MoAs2 (space group No. 12), (100) face, 11.9 Å film by MACE-MPA-0 (machine-learned potential) => surface energy σ 1.38 J m⁻²
wurtzite GaP (space group P63mc), (11-20) surface, 5.7 Å film by rSCAN (remark: doubtful: it includes the strain energy of another functional's geometry) => surface energy σ 0.85 J m⁻²; vs measured: GaP (F-43m): surface energy = 2.6 J/m² (single crystal, (100) face, indentation bend fracture)
NaAs (space group P212121), (100) surface, 8.9 Å film by PBEsol => surface energy σ 0.53 J m⁻²
ordered Ga0.5Al0.5As (space group No. 8), (010) face, 6.0 Å film by r2SCAN => surface energy σ 0.75 J m⁻²
CuPt-ordered Ga2PAs (space group R3m), (11-20) surface, 9.7 Å film by PBEsol (remark: doubtful: it includes the strain energy of another functional's geometry) => surface energy σ 0.76 J m⁻²
Pd2BC2 (space group No. 139), (110) face, 4.1 Å film by PET-OMat-S (machine-learned potential) => surface energy σ 0.86 J m⁻²
Ta3ZrHf2N6 (space group No. 189), (10-10) face, 13.7 Å film by PET-OMat-S (machine-learned potential) => surface energy σ 2.13 J m⁻²
PtPd5Si3 (space group Amm2), (010) surface, 16.8 Å film by PBE => surface energy σ 1.38 J m⁻²
BaSrCuO2Br (space group R3m), (11-20) surface, 6.1 Å film by PBE => surface energy σ 0.54 J m⁻²
HfTiSi2 (space group P21/m), (010) surface, 7.4 Å film by revPBE (remark: doubtful: it includes the strain energy of another functional's geometry) => surface energy σ 1.71 J m⁻²
rock-salt CaO (space group Fm-3m), (110) surface, 3.4 Å film by PBE+D3(BJ) (remark: doubtful: it includes the strain energy of another functional's geometry) => surface energy σ 1.46 J m⁻²; vs measured: CaO (Fm-3m): mean surface energy = 1.31 J/m² (heat of solution)
ordered Sc0.8In0.2N (space group No. 71), (010) face, 9.0 Å film by r2SCAN => surface energy σ 1.25 J m⁻²
ordered Sc0.75Al0.25N (space group No. 12), (010) face, 7.7 Å film by LDA (remark: doubtful: it includes the strain energy of another functional's geometry) => surface energy σ 3.07 J m⁻²
ordered Sc0.6In0.4N (space group No. 12), (100) face, 9.2 Å film by SevenNet-l3i5 (machine-learned potential) => surface energy σ 1.66 J m⁻²
ordered Ga0.75Al0.25As (space group No. 8), (010) face, 8.2 Å film by PET-MAD-S 1.6 (machine-learned potential) => surface energy σ 0.72 J m⁻²
TiSiN2O (space group No. 9), (010) face, 11.6 Å film by r2SCAN (remark: doubtful: it includes the strain energy of another functional's geometry) => surface energy σ 1.66 J m⁻²
Li3Ga2 (space group R-3m), (0001) surface, 9.2 Å film by LDA (remark: doubtful: it includes the strain energy of another functional's geometry) => surface energy σ 2.09 J m⁻²
H-LaBO3, (010) face, 7.7 Å film by PBE => surface energy σ 0.99 J m⁻²
monoclinic ZrO2 (space group No. 14), (100) face, 10.1 Å film by rigid-ion Morse (force field) => surface energy σ 2.67 J m⁻²; vs measured: ZrO2 (monoclinic, P21/c): mean surface energy = 2.9 J/m² (surface enthalpy, hydrated surface, averaged over facets, calorimetry on nanoparticles)
WAs (space group No. 186), (10-10) face, 5.2 Å film by PBE => surface energy σ 0.55 J m⁻²
thortveitite-type Y2Si2O7, (110) face, 5.4 Å film by PBEsol => surface energy σ 1.14 J m⁻²
Hg4CdSeTe4 (space group R3m), (11-20) surface, 4.6 Å film by PBE+D3(BJ) (remark: doubtful: it includes the strain energy of another functional's geometry) => surface energy σ 0.36 J m⁻²
Ge2N2O (space group No. 36), (010) face, 5.8 Å film by PBE => surface energy σ 1.44 J m⁻²
SnHfS4 (space group No. 88), (110) face, 6.6 Å film by PBE => surface energy σ 0.46 J m⁻²